Cs2PbSn2S4 [C2/m] | HSE06 | calculated band gap Eg: 1.29 eV
La4SbAs2Te [P2/m] | r2SCAN+rVV10 | calculated band gap Eg: 0.00 eV
AgCu2F6 [C2/m] | HSE06 | calculated band gap Eg: 0.58 eV
LaGeF [Cmcm] | r2SCAN | calculated band gap Eg: 0.00 eV
AgHgSBr [Pmma] | HSE06 | calculated band gap Eg: 2.39 eV
Tl4Dy3YS8 [R-3m] | HSE06 (remark: 4f levels left out) | calculated band gap Eg: 2.05 eV
ScRhIrGa [F-43m] | HSE06 | calculated band gap Eg: 0.00 eV
C19H19FeN [P21] | HSE06 | calculated band gap Eg: 4.47 eV
ThUO4 [R-3m] | HSE06 | calculated band gap Eg: 2.57 eV
Ni3Cu3Zn2 [Pmmm] | r2SCAN | calculated band gap Eg: 0.00 eV
MgPt4P6 [C2/c] | HSE06 | calculated band gap Eg: 0.00 eV
PSe [C2/m] | r2SCAN+rVV10 | calculated band gap Eg: 0.84 eV
Ca3Ga2Sb4 [C2/c] | HSE06 | calculated band gap Eg: 0.29 eV
RbEuCr2O8 [C2/m] | HSE06 | calculated band gap Eg: 3.35 eV
Ti2Cu3 [I4/mmm] | r2SCAN | calculated band gap Eg: 0.00 eV
Cu2HgS [I-42d] | HSE06 | calculated band gap Eg: 1.39 eV